* antipolar orthorhombic Pbca HfO₂ with a magnesium cation fraction of 3.12% and a compensating oxygen-vacancy concentration of 1.56% of O sites, clamped to the polar phase's (111) plane at +1% biaxial strain, in its own lowest orientation, one quasi-random Hf31MgO63 cell: HSE06 on r2SCAN+rVV10 geometries (remark: not checked against measurements) computed energy band gap (counting any defect levels) 5.44 eV
* monoclinic P21/c ZrO₂ co-doped with Mg (3.12%) and Ta (6.25%) on the cation sublattice, stress-free, one quasi-random Zr29Ta2MgO64 cell: DFT (LDA) (remark: not checked against measurements) computed energy band gap (counting any defect levels) 3.46 eV
* β-Si₃N₄ (0001) with surface densities of 6.0 nm⁻² for NH₂ and 6.0 nm⁻² for NH, surface N atom (bonded to H and Si, and to Si of the adsorbate; donating an H bond to N; level with the adsorbate-free surface's top heavy atom) beside the adsorbed product of the step N-H* + SiH2(NHtBu)2 → N-SiH2(NHtBu)* + tBuNH2, coverage 0.67 per nm²: r2SCAN+rVV10 (remark: the product may have lower forms) internuclear distance of the nitrogen-hydrogen bond 1.02 angstrom, internuclear distance of the nitrogen-silicon bond 1.73 angstrom, bond length between surface N and adsorbate Si 1.70 angstrom, H-bond distance between its own H and the accepting N atom 1.99 angstrom
* AlN(0001), with NH2 on three in four of the top Al atoms and NH3 on the rest, reaction N-H* + SiMe3(NMe2) → N-SiMe3* + HNMe2 (SiMe3(NMe2) = (dimethylamino)trimethylsilane), 1.00 nm² cell, gas at 10 Pa: transition-state theory on rev-vdW-DF2//r2SCAN+rVV10 (remark: not checked against measurements; the polar slab has an unscreened field) Arrhenius activation energy for desorption of the gaseous product at 250 °C 0.32 eV, log10 of the rate coefficient for desorption of the gaseous product in s⁻¹ at 250 °C 12.6